* NiCuAl2 (space group P4/mmm, #123): HSE calculated energy band gap 0.00 eV
* Ag2CdZn3Ga2S8 (space group P1, #1): HSE cell parameter a 6.443 angstrom, unit-cell parameter b 6.721 angstrom, lattice parameter c 7.957 angstrom
* Mg3Rh2PdIn3 (space group P-62m, #189): HSE density of states within about 0.4 eV of the Fermi energy 0.349 states/eV per atom
* In2Ga6N7As (space group P3m1), neutral N vacancy (site 4 of 7), 48-atom cell: WC (remark: doubtful) total spin magnetic moment of the cell 0.001 Bohr magnetons, max. atomic spin moment m_s 0.000 Bohr magnetons
* AgCuSb (space group I4/mmm): PET-OMAD-S (machine-learned potential) atomic volume 18.1 Å3/atom
* MgBeZn2O4 (space group I-42m, #121), substitutional Au on the Mg site (AuMg), site fraction 1/4: DFT-LDA (remark: doubtful) total spin magnetic moment of the cell 0.000 Bohr magnetons, max. atomic spin moment m_s 0.000 Bohr magnetons
* MgZnMo2N4 (space group P-3m1), neutral N vacancy (next to 3 Mg and 3 Mo), 32-atom cell, from the pure elements: PET-OMat-S+D3(BJ) (machine-learned potential) defect formation enthalpy ΔH_f 3.94 eV
* Ga2AlNP2 (space group Cm, #8), substitutional In on the Ga site (InGa) (site 1 of 4), site fraction 1/12: PBE0+SOC calculated largest E_g near the Fermi energy 1.448 eV, calculated occupied-unoccupied gap 1.448 eV
* fluorite-type CoSi2 (space group Fm-3m), Re substituting for Si, 1 in 16: r2SCAN+SOC density of states within about 0.4 eV of the Fermi energy 0.296 states/eV per atom
* Pb2SeTe (space group Pmmn, #59), (100) surface, 4.4 Å thick layer: GGA-PBEsol E_vac − E_CBM 3.53 eV
* Mg2Cd3ZnTe6 (space group Cm, #8): GGA-PBEsol compression modulus 41 GPa
* Cd6SSe4Te (space group C2, #5), (100) surface, 19.4 Å thick layer: GGA-PBEsol ionisation energy 5.62 eV
* A15 Mo3Si (space group Pm-3n): PBEsol+DMFT largest persistent d-electron local moment in the paramagnet 0.000 Bohr magnetons, maximum equal-time d-shell moment 1.739 Bohr magnetons
* Zr3NbSi4C8 (space group Pm, #6), neutral Zr-on-Si antisite defect (ZrSi) (site 4 of 4), 32-site supercell: r2SCAN+SOC (remark: doubtful: the average over energy may be far from the value at the Fermi level itself, and can even change the other way) density of states within about 0.4 eV of the Fermi energy 0.203 states/eV per atom
* Ga6S6Te2Se (space group C2/m, #12): rev-vdW-DF2 E_form -0.48 eV per atom
* Sn2SiSe4 (space group Cm, #8): mBJ direction-averaged hole mass m_h (harmonic mean) 0.271 m0
* InGa2As2Sb (space group Cm, #8), (010) surface, 8.4 Å thick layer: r²SCAN calculated smallest valence-to-conduction band gap at the same k-point 1.293 eV
* Zn2InAl3O8 (space group R-3m, #166), neutral O vacancy (VO) (next to 3 Al and 1 Zn), pure-element reservoirs, 28-atom supercell: HSE (remark: doubtful: it includes the strain energy of another functional's geometry) defect formation enthalpy ΔH_f 6.17 eV
* InCr4NiSe8 (space group F-43m): r²SCAN density of states within about 0.4 eV of the Fermi energy 0.173 states/eV per atom, near-E_F spin polarization -41.65 %, max. atomic spin moment m_s 3.066 Bohr magnetons
* Mg3Hf2TaN6 (space group C2/m), neutral Hf vacancy, 36-atom cell: r²SCAN mean outward relaxation of the nearest neighbours around the defect 0.140 angstrom, maximum host-atom displacement 0.192 angstrom
* Y2SiSe (space group R-3m, #166), (11-20) surface, 12.1 Å thick layer: r2SCAN+rVV10 E_surf 1.49 J m⁻²
* ZrAu2Ga (space group Fm-3m, #225): GGA-PBEsol (remark: doubtful) density of states within about 0.2 eV of the Fermi energy 0.369 states/eV per atom, Fermi velocity averaged over the Fermi surface 7.103 10⁵ m/s
* Ba2Au5Sb2As (space group P-4m2): HSE (remark: doubtful: it includes the strain energy of another functional's geometry) E_form -0.51 eV per atom
* InAlPSb (space group Cc), Te substituting for Sb, 1 in 8: WC calculated largest E_g near the Fermi energy 0.886 eV, calculated occupied-unoccupied gap 0.000 eV
* Al3PSb2 (space group P3m1, #156): HISS calculated largest E_g near the Fermi energy 1.266 eV, calculated occupied-unoccupied gap 1.266 eV
* ZrAg2 (space group I4/mmm), (100) surface, 3.5 Å film: r2SCAN+SOC E_surf 1.64 J m⁻²
* diplatinum silicide (Pt2Si) (space group P31m, #157): MS-PBEl density of states within about 0.4 eV of the Fermi energy 0.211 states/eV per atom
* V2CS2 (space group P-3m1), neutral S-on-C antisite, 35-atom cell, from the pure elements: MACE-MPA-0 (machine-learned potential) (remark: doubtful: it includes the strain energy of another functional's geometry) defect formation enthalpy ΔH_f 0.41 eV
* Ru5Ni3 (space group P3m1, #156), (11-20) surface, 5.3 Å thick layer: GGA-PBEsol calculated energy band gap 0.00 eV
* Y4BiAsTe2 (space group P2/m, #10): GGA-PBEsol density of states within about 0.4 eV of the Fermi energy 0.378 states/eV per atom
* Bi3Sb2Te2 (space group C2/m, #12), (100) surface, 21.6 Å thick layer: r²SCAN density of states within about 0.2 eV of the Fermi energy 0.301 states/eV per atom
* NiPtO3 (space group R-3, #148), (11-20) surface, 5.1 Å thick layer: AM05 (remark: not the ground state) max. atomic spin moment m_s 0.850 Bohr magnetons